Simulation summary

| crystal | symmetry | case | theory | remark | result |
|---|---|---|---|---|---|
| InGa3PAs3 | P1 | silicon incorporated on the arsenic sublattice (Si(As)) (next to 2 Ga and 2 In), 1 in 12 | r2SCAN meta-GGA | - | theoretical widest gap near the Fermi level 0.477 eV; theoretical gap between filled and empty levels 0.000 eV |
| stannite-type Cu2HgSnTe4 | - | vanadium incorporated on the copper sublattice, 1 in 8 | B3LYP | doubtful: the moment doesn't fit the electron count, so bands are partly filled on this k-mesh | theoretical widest gap near the Fermi level 0.223 eV; theoretical gap between filled and empty levels 0.000 eV; net spin moment of the cell 3.25 μB; largest spin moment on one atom 2.711 μB |
| Sr2AgO2Br | R-3m | Hg substituting for Ag, 1 in 4 | HSE06 hybrid DFT | - | theoretical widest gap near the Fermi level 1.994 eV; theoretical gap between filled and empty levels 1.264 eV; net spin moment of the cell 1 μB; largest spin moment on one atom 0.255 μB |
| In5P2As2Sb | Cm | neutral antimony antisite on the indium site (Sb(In)) (next to 3 P and 1 Sb), 30-atom cell | HSE06 hybrid DFT | - | theoretical widest gap near the Fermi level 0.539 eV; theoretical gap between filled and empty levels 0.539 eV |